formula	symmetry	system	theory	remark	top zone-centre optical mode [1/cm]
GaIn5As4Sb2	P3m1	-	PET-OMAD-S (machine-learned potential)	without LO-TO splitting	239
InAg3Y4	P4/mmm	-	PET-MAD-S 1.6 (machine-learned potential)	without LO-TO splitting	152
PtFeMnTi	F-43m	-	r²SCAN	doubtful; without LO-TO splitting	247
PbPtCoU2	Pmc21	-	PET-OMat-S (machine-learned potential)	without LO-TO splitting	149
WMnB	P4/mbm	-	HSE	doubtful; without LO-TO splitting	579
NiSc2Cd	P4/mmm	-	MACE-MPA-0 (machine-learned potential)	without LO-TO splitting	208
AlRuNbMg	F-43m	-	LDA	without LO-TO splitting	369
Ru	-	+1.6% (0001) biaxial strain	CHGNet 0.3.0 (machine-learned potential)	without LO-TO splitting	107